Simulation summary

| Crystal | Symmetry | System | Theory | Remark | Specific surface energy [J m-2] | experiment |
|---|---|---|---|---|---|---|
| Ba2SnGe(010) surface | No. 38 | 5.2 Å film | MACE-MPA-0 (machine-learned potential) | - | 0.46 | - |
| Y2PdAs2 | P63mc | (11-20) surface, 8.5 Å film | rMS-RPBEl | doubtful: it includes the strain energy of another functional's geometry | 1.15 | - |
| Li2TiO3(010) surface | No. 15 | 4.3 Å film | DFT (r2SCAN) | - | 2.52 | - |
| CrIr(101) surface | No. 123 | 10.7 Å film | DFT (PBEsol) | doubtful | 2.82 | - |
| ZnTe | P6422 | (11-20) surface, 5.0 Å film | DFT (r2SCAN) | - | 0.38 | ZnTe (F-43m): surface energy = 0.56 J/m² ((110) face, fracture energy, fracture experiments) |
| ZrPtPdIn(110) surface | No. 216 | 6.9 Å film | mBEEF | doubtful: it includes the strain energy of another functional's geometry | 1.29 | - |
| Zr2Ir6B(111) surface | No. 225 | 4.6 Å film | DFT (PBEsol) | - | 2.66 | - |
| YNbO4 | P2/c | (010) surface, 10.8 Å film | DFT (PBEsol) | - | 1.44 | - |
| HfTiGe(001) surface | No. 139 | 14.7 Å film | optPBE-vdW | doubtful: it includes the strain energy of another functional's geometry | 1.88 | - |
| TiNiGeSi(100) surface | No. 31 | 5.8 Å film | SevenNet-0 (machine-learned potential) | - | 0.85 | - |
| perovskite LaYO3(001) surface | - | 5.8 Å film | HISS | doubtful: it includes the strain energy of another functional's geometry | 1.27 | - |
| Ag3Cu2(101) surface | No. 129 | 5.6 Å film | DFT (r2SCAN) | - | 1.20 | - |
| Zr6B2CS3 | C2/m | (100) surface, 15.0 Å film | DFT (r2SCAN) | - | 1.28 | - |
| Ti2W | I4/mmm | (110) surface, 13.5 Å film | EAM (force field) | - | 1.71 | - |
| HfZrMoZn | F-43m | (110) surface, 4.7 Å film | DFT (r2SCAN) | - | 1.92 | - |
| CuInSn2 | P4/mmm | (110) surface, 6.8 Å film | hybrid DFT (HSE06) | doubtful: it includes the strain energy of another functional's geometry | 0.29 | - |
| Ta4Ir5Zn(110) surface | No. 123 | 8.1 Å film | DFT (r2SCAN) | - | 2.84 | - |
| Ta3W2Mo | Cmmm | (010) surface, 13.6 Å film | hybrid DFT (HSE06) | doubtful: it includes the strain energy of another functional's geometry | 3.10 | - |
| MgZr2As2 | P4/mbm | (100) surface, 14.6 Å film | DFT (LDA) | doubtful: it includes the strain energy of another functional's geometry | 1.65 | - |
| ScTeSe(010) surface | No. 63 | 14.5 Å film | SOGGA | doubtful: it includes the strain energy of another functional's geometry | 0.64 | - |
| Zr3Zn2O(001) surface | No. 213 | 3.6 Å film | DFT (PBEsol) | - | 2.02 | - |
| KVCl6(110) surface | No. 216 | 13.6 Å film | DFT (PBEsol) | - | 0.04 | - |
| Pt2AuAg8 | C2/m | (100) surface, 7.0 Å film | hybrid DFT (HSE06) | doubtful: it includes the strain energy of another functional's geometry | 1.41 | - |
| K2HOBr(100) surface | No. 11 | 6.3 Å film | DFT (r2SCAN) | - | 0.22 | - |